Simulation summary

Within HSE06 on r2SCAN geometries, an In atom (neighbours O at 2.06, 2.13, 2.28, 2.32 and 2.48 Å; H at 1.80 Å; nearest metal Ga at 3.01 Å; 1.8 Å from the defect) at interstitial H (charge -1; as H on metal; nearest metals In at 1.8 Å, Zn at 2.7 Å, Zn at 2.7 Å, Ga at 2.9 Å and Ga at 3.3 Å) in amorphous InGaZnO4 of low density (5.24 g/cm³) (remark: such values missed their lab check, which had only other elements; a learned potential made the glass; usually not the lowest form at this charge) is found to have a nuclear quadrupole interaction constant C_Q(¹¹⁵In) of -252 MHz and an electric-field-gradient (EFG) asymmetry η of 0.74.